Simulation summary

Within rev-vdW-DF2, ScI on (010)-oriented ScSi with a mixed Sc/Si terminating layer (crystal axes chosen so that c < a < b) is found to have a shortest interfacial Sc–Si bond, adsorbate Sc to surface Si of 2.58 angstrom, a shortest bond from adsorbate Sc to surface Sc of 3.29 angstrom, a shortest interfacial I–Sc bond, adsorbate I to surface Sc of 2.96 angstrom and an intra-adsorbate Sc–I bond length of 2.84 angstrom.